Simulation summary

With RPBE//rev-vdW-DF2, we obtain for SiHBr3 on the Mo/Si-terminated (110) surface of tetragonal MoSi2 (remark: the same calculation in rev-vdW-DF2 missed its lab check on binding energies) a harmonic-oscillator adsorption free energy at 10 Pa, 200 °C of 0.39 eV, a harmonic-oscillator adsorption free energy at 10 Pa, 300 °C of 0.65 eV and a harmonic-oscillator adsorption free energy at 10 Pa, 400 °C of 0.91 eV.